First-principles data

When hexagonal CeIrSn in P-62m is calculated with DFT-r2SCAN, the average Bader charge of Ce is 1.47 e, the average Bader charge of Ir is -1.57 e and the average Bader charge of Sn is 0.11 e. We ran DFT-r2SCAN on La7Pt2Zn in P4/mbm and found that its average Bader charge of La is 0.79 e, its average Bader charge of Pt is -2.02 e and its average Bader charge of Zn is -1.52 e. We ran DFT-r2SCAN on cubic Ra2YbBiO6 in Fm-3m and found that its average Bader charge of Ra is 1.62 e, its average Bader charge of Yb is 2.14 e, its average Bader charge of Bi is 2.57 e and its average Bader charge of O is -1.33 e. We ran DFT-r2SCAN on tetragonal CaAg4Al8 in I4/mmm and found that its average Bader charge of Ca is 1.33 e, its average Bader charge of Ag is -1.42 e and its average Bader charge of Al is 0.54 e. When trigonal Rb3Mn2PdCl9 in P-3m1 is calculated with r2SCAN+U+rVV10, the average Bader charge of Rb is 0.88 e, the average Bader charge of Mn is 1.47 e, the average Bader charge of Pd is 0.85 e and the average Bader charge of Cl is -0.72 e. We ran r2SCAN+rVV10 on trigonal BiHgTeI in P3m1 and found that its average Bader charge of Bi is 0.88 e, its average Bader charge of Hg is 0.00 e, its average Bader charge of Te is -0.43 e and its average Bader charge of I is -0.45 e. When orthorhombic Ti12ZnSn3 in Pmmm is calculated with DFT-r2SCAN, the average Bader charge of Ti is 0.59 e, the average Bader charge of Zn is -1.63 e and the average Bader charge of Sn is -1.81 e. We ran DFT-r2SCAN on orthorhombic Pd3B in Pnma and found that its average Bader charge of Pd is -0.08 e and its average Bader charge of B is 0.24 e. We ran r2SCAN+U on orthorhombic lutetium nickelate in Imma and found that its average Bader charge of Lu is 2.22 e, its average Bader charge of Ni is 1.44 e and its average Bader charge of O is -1.22 e. When orthorhombic Ca2MgIr2 in Immm is calculated with DFT-r2SCAN, the average Bader charge of Ca is 1.33 e, the average Bader charge of Mg is 1.43 e and the average Bader charge of Ir is -2.05 e. When tetragonal Sc3Ni2Rh in P4/mmm is calculated with DFT-r2SCAN, the average Bader charge of Sc is 1.51 e, the average Bader charge of Ni is -1.45 e and the average Bader charge of Rh is -1.63 e. When orthorhombic Sn3O2F2 in Pnma is calculated with r2SCAN+rVV10, the average Bader charge of Sn is 1.43 e, the average Bader charge of O is -1.33 e and the average Bader charge of F is -0.82 e. We ran DFT-r2SCAN on orthorhombic TiTa3Co2 in Fmm2 and found that its average Bader charge of Ti is 1.26 e, its average Bader charge of Ta is 0.49 e and its average Bader charge of Co is -1.36 e. When Rh4SiP in R-3m is calculated with DFT-r2SCAN, the average Bader charge of Rh is -0.31 e, the average Bader charge of Si is 1.15 e and the average Bader charge of P is 0.09 e. We ran DFT-r2SCAN on CoNi7Cu4 in P-3m1 and found that its average Bader charge of Co is 0.14 e, its average Bader charge of Ni is -0.03 e and its average Bader charge of Cu is 0.02 e. When monoclinic Sc6BiAs2Te3 in C2/m is calculated with DFT-r2SCAN, the average Bader charge of Sc is 1.59 e, the average Bader charge of Bi is -1.54 e, the average Bader charge of As is -1.95 e and the average Bader charge of Te is -1.36 e. When monoclinic SrPt2As2 in P2_1/c is calculated with DFT-r2SCAN, the average Bader charge of Sr is 1.44 e, the average Bader charge of Pt is -0.68 e and the average Bader charge of As is -0.04 e. We ran r2SCAN+U+rVV10 on Fr2MoCl6 in Fm-3m and found that its average Bader charge of Fr is 0.89 e, its average Bader charge of Mo is 2.01 e and its average Bader charge of Cl is -0.63 e. We ran DFT-r2SCAN on Fe3Sn2S2 in R-3m and found that its average Bader charge of Fe is 0.40 e, its average Bader charge of Sn is 0.34 e and its average Bader charge of S is -0.94 e. When orthorhombic Y2Co3Si5 in Ibam is calculated with DFT-r2SCAN, the average Bader charge of Y is 1.69 e, the average Bader charge of Co is -0.79 e and the average Bader charge of Si is -0.20 e. We ran r2SCAN+rVV10 on orthorhombic Y5Ga2Bi2 in Cmce and found that its average Bader charge of Y is 1.55 e, its average Bader charge of Ga is -2.07 e and its average Bader charge of Bi is -1.81 e. When orthorhombic La2PdZn3 in Fmmm is calculated with DFT-r2SCAN, the average Bader charge of La is 1.42 e, the average Bader charge of Pd is -1.21 e and the average Bader charge of Zn is -0.54 e. We ran DFT-r2SCAN on cubic Ra2LuPoO6 in Fm-3m and found that its average Bader charge of Ra is 1.62 e, its average Bader charge of Lu is 2.18 e, its average Bader charge of Po is 2.59 e and its average Bader charge of O is -1.34 e. When Cu5Au6Zn in P2/m is calculated with DFT-r2SCAN, the average Bader charge of Cu is 0.35 e, the average Bader charge of Au is -0.40 e and the average Bader charge of Zn is 0.65 e. We ran DFT-r2SCAN on tetragonal Y2CuZn4Al3 in P-4m2 and found that its average Bader charge of Y is 1.65 e, its average Bader charge of Cu is -0.52 e, its average Bader charge of Zn is -1.29 e and its average Bader charge of Al is 0.79 e. We ran r2SCAN+rVV10 on monoclinic NaAg2GeF8 in P2/m and found that its average Bader charge of Na is 0.91 e, its average Bader charge of Ag is 1.06 e, its average Bader charge of Ge is 2.79 e and its average Bader charge of F is -0.73 e. When Zr9Cu2P4 in P4/mbm is calculated with DFT-r2SCAN, the average Bader charge of Zr is 1.04 e, the average Bader charge of Cu is -1.01 e and the average Bader charge of P is -1.84 e. We ran DFT-r2SCAN on hexagonal Cs2W3O9(TeO3) in P6_3 and found that its average Bader charge of Cs is 0.92 e, its average Bader charge of W is 3.13 e, its average Bader charge of Te is 2.40 e and its average Bader charge of O is -1.14 e. When orthorhombic CsUTe6 in Pnma is calculated with r2SCAN+rVV10, the average Bader charge of Cs is 0.79 e, the average Bader charge of U is 1.66 e and the average Bader charge of Te is -0.41 e. When orthorhombic RaSbO2At in Cmcm is calculated with r2SCAN+rVV10, the average Bader charge of Ra is 1.58 e, the average Bader charge of Sb is 1.84 e, the average Bader charge of O is -1.35 e and the average Bader charge of At is -0.72 e. We ran DFT-r2SCAN on tetragonal YPt2Cu2 in I4/mmm and found that its average Bader charge of Y is 1.87 e, its average Bader charge of Pt is -1.12 e and its average Bader charge of Cu is 0.18 e. When MnGa2S4 in P-42m is calculated with DFT-r2SCAN, the average Bader charge of Mn is 1.23 e, the average Bader charge of Ga is 1.32 e and the average Bader charge of S is -0.97 e.